Compound, Symmetry, Functional, ΔE_coh (AFQMC − DFT) [eV atom⁻¹]
AlGaO₃, R3̄, AFQMC on cohesion (against r2SCAN), 0.01
beryllium carbide, Fm3̄m, AFQMC on cohesion (against r2SCAN+rVV10), -0.28
α-aluminium oxide, R3̄c, AFQMC on cohesion (against r2SCAN), 0.01
AgAlS₂O₈, C2/m, AFQMC on cohesion (against r2SCAN), -0.06
SrMg₂P₂O₈, P3̄, AFQMC on cohesion (against r2SCAN), -0.04
BeCuAs, F4̄3m, AFQMC on cohesion (against r2SCAN), -0.14
cesium tetrafluoroargentate(III), C2/m, AFQMC on cohesion (against r2SCAN), -0.17
alpha-AgGaO2, R-3m, AFQMC on cohesion (against r2SCAN), -0.02
delafossite silver aluminum oxide, R3̄m, AFQMC on cohesion (against r2SCAN), -0.05
AgKSe, P4/nmm, AFQMC on cohesion (against r2SCAN+rVV10), -0.19
CsAgH2, I4/mcm, AFQMC on cohesion (against r2SCAN), -0.01